compound  space group  system  functional  formation energy [eV/atom]
Sc3InGaN5  R3m  -  SevenNet-0 (machine-learned potential)  -1.11
As4 S3 Se3  -  nanosheet  PET-OMat-S+D3(BJ) (machine-learned potential)  -0.03
MgHfO3  I4/mcm  -  SevenNet-0 (machine-learned potential)  -2.89
Pb2Mg4I11Br  Pm  -  PET-OMat-S+D3(BJ) (machine-learned potential)  -1.24